Computed values

Calculations on Co2PtNi2Al5 (P4/mmm, tetragonal) with optB88-vdW yield a density of states within about 0.2 eV of the Fermi level of 0.446 states/eV per atom.
Calculations on the point defect Mn_Co (site 3 of 5) in RuCo5Ni4 (Pm, monoclinic) (dopant: Mn, 20%) with HSE yield a density of states within about 0.4 eV of the Fermi level of 0.371 states/eV per atom, a spin polarisation near the Fermi level of -33.24 %, a net spin moment of the cell of 15.96 μB and a largest spin moment on one atom of 3.875 μB.
With GGA-PBEsol, we obtain for the point defect Ga_C in MnHgC4N4Se4 (I-4, tetragonal) (substitution level 1/8) a mean distance from the doped site to its nearest neighbour of 1.866 Å and a change in volume per atom of -0.411 %.
Calculations on Sc2Al3Ge2 (C2/m, monoclinic) with SevenNet-0 (machine-learned potential) yield a bulk modulus of 81 GPa.
With r²SCAN, we obtain for the La2Ir(10-10) surface (P-3m1, trigonal) (film thickness 7.3 Å) a mean distance to the nearest neighbour of 2.753 Å, a distance between the film's outermost nuclei of 5.402 Å and a shortest distance between two atoms of 2.708 Å.
Calculations on a two-dimensional structure of Li2HfCl6 (R-3, rhombohedral) (3L) with GGA-PBEsol yield an ionization potential of 8.08 eV.
Calculations on the point defect Ag_Sr in ordered Sr0.25Ca0.75O (Pm-3m, cubic) (substitution level 1/4) with r2SCAN+D3(BJ) yield a net spin moment of the cell of 1 μB and a largest spin moment on one atom of 0.352 μB.
Calculations on CaPtGe (P21/c) with mBEEF yield a density of states within about 0.4 eV of the Fermi level of 0.266 states/eV per atom.
With GGA-PBEsol, we obtain for the Sc2Au4ZnGa(11-20) surface (R-3m, rhombohedral) (film thickness 4.6 Å) a surface energy of 1.15 J/m².
With GGA-PBEsol, we obtain for the point defect Fe_Ni (site 3 of 4) in Pt3Ni4 (R3m, rhombohedral) (dopant: Fe, 6.25%) a lattice constant a of 2.654 Å, a lattice constant c of 43.91 Å, a mean distance from the doped site to its 12 nearest neighbours of 2.543 Å and a change in volume per atom of 0.173 %.
Calculations on the Ni5In3Sn2(0 1 0) surface (Cmcm, orthorhombic) (film thickness 12.7 Å) with GGA-PBEsol yield a work function of 4.57 eV.
With r²SCAN, we obtain for the Ti2CO(1 1 0) surface (I41/amd, tetragonal) (film thickness 7.5 Å) a work function of 3.05 eV.
Calculations on the ordered Cd0.6Hg0.4S0.6Se0.4(1 0 0) surface (C2, monoclinic) (film thickness 4.7 Å) with r²SCAN yield an ionization potential of 6.02 eV.
With rev-vdW-DF2, we obtain for Mg6PtGa2 (P-62m, hexagonal) (remark: doubtful: it includes the strain energy of another functional's geometry) an energy of formation of -0.29 eV per atom.
Calculations on a neutral As vacancy (site 8 of 8) in In3GaAl4As8 (Pm) (32-atom cell, from the pure elements) with GGA-PBEsol yield a defect formation energy of 2.74 eV.
With GGA-PBEsol, we obtain for PdNi2InSb (P3m1, trigonal) a density of states within about 0.4 eV of the Fermi level of 0.521 states/eV per atom.
Calculations on the BaAl2Te4(1 0 0) surface (P4/nbm, tetragonal) (film thickness 8.4 Å) with PET-OMat-S (machine-learned potential) yield a surface energy of 0.14 J/m².
With DFT-LDA, we obtain for a two-dimensional structure of ZrSiTe (P4/nmm, tetragonal) (1 monolayer) (remark: doubtful) a work function of 4.95 eV.
With MS-B86bl, we obtain for the ordered Sn0.25Ge0.75(11-20) surface (R-3, rhombohedral) (film thickness 10.3 Å) (remark: doubtful: it includes the strain energy of another functional's geometry) a surface energy of 0.53 J/m².
With HSE, we obtain for the point defect Cl_S (site 1 of 4) in YInGeS4 (P21, monoclinic) (substitution level 1/16) a calculated widest gap near the Fermi level of 1.097 eV, a calculated gap between filled and empty levels of 1.097 eV, a net spin moment of the cell of 1 μB and a largest spin moment on one atom of 0.230 μB.
Calculations on the ordered Hg0.2Zn0.8Se0.4Te0.6(11-20) surface (R3m, rhombohedral) (film thickness 4.2 Å) with HSE yield an electron affinity of 3.13 eV.
Calculations on Cl substituting for Te (site 3 of 4) in BeZn3Te4 (P3m1) (1 in 16) with r²SCAN (remark: doubtful: the moment doesn't fit the electron count, so bands are partly filled on this k-mesh) yield a net spin moment of the cell of 0.555 μB and a largest spin moment on one atom of 0.052 μB.
With GGA-PBEsol, we obtain for MgTiOs2 (Cmmm, orthorhombic) a calculated band gap of 0.00 eV.
Calculations on the point defect Sn_Bi (site 2 of 2) in CuBi4Te7 (P-3m1, trigonal) (substitution level 1/12) with r2SCAN+D3(BJ) yield a lattice constant a of 4.286 Å, a lattice constant c of 23.95 Å, a mean distance from the doped site to its 6 nearest neighbours of 3.073 Å and a change in volume per atom of -1.029 %.
With r²SCAN, we obtain for the point defect As_Cd in CdIn2O4 (I41/amd, tetragonal) (substitution level 1/4) a lattice constant a of 6.502 Å, a lattice constant c of 9.350 Å, a mean distance from the doped site to its 4 nearest neighbours of 2.088 Å and a change in volume per atom of 1.383 %.
Calculations on the ZnSb2(0 0 1) surface (P43212, tetragonal) (film thickness 10.5 Å) with r2SCAN+D3(BJ) yield an ionization potential of 4.63 eV.
With HSE, we obtain for ordered Ca3Sn0.5Si0.25Ge0.25O (Pmm2, orthorhombic) a mean distance from Si to its 12 nearest neighbours of 3.351 Å.
With HSE, we obtain for the TaPtCuZn(1 1 0) surface (F-43m, cubic) (film thickness 8.7 Å) a calculated band gap of 0.00 eV.
Calculations on the point defect Li_Si in Ba3SiO5 (I4/mcm, tetragonal) (substitution level 1/4) with r²SCAN yield a lattice constant a of 7.222 Å, a lattice constant c of 11.59 Å, a mean distance from the doped site to its 4 nearest neighbours of 1.859 Å and a change in volume per atom of 0.619 %.
With LDA+U, we obtain for the point defect Ga_Fe (site 1 of 2) in Fe3O4 (Amm2, orthorhombic) (substitution level 1/18) a density of states within about 0.4 eV of the Fermi level of 0.109 states/eV per atom, a spin polarisation near the Fermi level of -36.84 %, a net spin moment of the cell of 4.991 μB and a largest spin moment on one atom of 4.026 μB.
Calculations on NiBF5 (C2/c, monoclinic) with BEEF-vdW (remark: not the ground state) yield a largest spin moment on one atom of 1.748 μB.
Calculations on Sn2PtS6 (C2/m) with rVV10 yield a volume of 22.1 Å³ per atom.